Simulation summary

Q: What does vdW-DF3-opt2 give for orthorhombic Al2 Ge1 O5 (Cmcm)?
A: The mh* (harmonic average over directions) is 2.212 m_0.

Task: estimate the r2SCAN+D3(BJ) result for monoclinic S5 Se1 Sn3 (Cm) (remark: doubtful).
Answer: mh* (harmonic average over directions) 0.626 m_0

Task: estimate the DFT (PBEsol) result for BaSr3O8 (Fmmm) (remark: doubtful).
Answer: mh* (harmonic average over directions) 1.661 m_0

Task: estimate the r2SCAN+rVV10 result for monoclinic In4 S1 Se3 (P2/m).
Answer: mh* (harmonic average over directions) 0.290 m_0

Q: What does vdW-DF-cx give for a sheet of Ga4TeSeS2?
A: The mh* (harmonic average over directions) is 0.224 m_0.

Q: What does AM05 give for tetragonal Hg1 Na2 Se4 Sn1 (I-4)?
A: The mh* (harmonic average over directions) is 0.516 m_0.

Q: What does DFT (PBEsol) give for Zn2PCl (I-42d)?
A: The mh* (harmonic average over directions) is 0.829 m_0, the Hill shear modulus is 18.10 GPa, the aggregate Young's modulus Y (VRH) is 48.44 GPa, the elastic constant C11 is 59.44 GPa, the elastic constant C12 is 44.85 GPa and the elastic constant C13 is 40.87 GPa.

Q: What does r2SCAN+rVV10 give for monoclinic Al2 Ga2 Mn3 O12 Y1 (C2/m) (remark: not the ground state; doubtful)?
A: The mh* (harmonic average over directions) is 3.586 m_0.

Task: estimate the r2SCAN meta-GGA result for CsAuTeSe2 (C2/c) (remark: doubtful).
Answer: mh* (harmonic average over directions) 0.667 m_0

Q: What does mBEEF give for tetragonal B1 Ga1 P2 Si4 (I-4)?
A: The mh* (harmonic average over directions) is 0.258 m_0.

Task: estimate the DFT (PBEsol) result for monoclinic Br1 Cl4 In1 K4 (Cm).
Answer: mh* (harmonic average over directions) 0.894 m_0 and energy relative to the composition-weighted average of K4InBr5 and K4InCl5 in their I4/m forms 3.745 meV/atom

Q: What does r2SCAN+D3(BJ)-ATM+SOC give for monoclinic Sb3 Sc1 Se4 Te2 (Pm)?
A: The mh* (harmonic average over directions) is 0.220 m_0.

Task: estimate the rev-vdW-DF2 result for monoclinic Cd2 Hg1 O3 (Cc) (remark: doubtful).
Answer: mh* (harmonic average over directions) 1.285 m_0

Task: estimate the revTPSS result for rhombohedral O3 Si1 Sr1 (R-3m).
Answer: mh* (harmonic average over directions) 1.339 m_0

Q: What does SCAN give for monoclinic F2 H2 Hg1 Mg1 O2 (Pm)?
A: The mh* (harmonic average over directions) is 2.150 m_0.

Task: estimate the rVV10 result for rhombohedral Cl2 S2 U1 (R-3m) (remark: doubtful).
Answer: mh* (harmonic average over directions) 2.601 m_0